[PET-MAD-S 1.6 (machine-learned potential)] trigonal BaMgAu2Al2 (P-3m1): C44 = 20.40 GPa, Poisson's ratio (Hill) = 0.297, speed of sound (longitudinal, polycrystalline) = 3.812 km s⁻¹, transverse acoustic velocity v_T in polycrystalline form = 2.047 km s⁻¹, Debye temperature from elastic constants = 239.2 K
[HSE06 hybrid DFT] trigonal Ta3W2Mo (P3m1), (11-20) face, 6.8 Å slab: work function = 4.91 eV